DFT results

When the reaction Si* + WCl6(g) → [1 W in Si's place, with 2 Cl adsorbed]* + SiCl4(g) at a top Si atom (originally bonded to 4 O) on amorphous SiO2 with 1.4 free OH groups per square nanometre (cell area 1.45 nm²) is calculated with rev-vdW-DF2//r2SCAN+rVV10 (remark: not checked against measurements; a state may be metastable; another Si also takes a fifth neighbour, which the equation doesn't show; one patch of a glass that a learned potential made; the site is in a strained three-membered ring; the surface is metastable, as it has a lower form), the conversion reaction energy is -1.02 eV.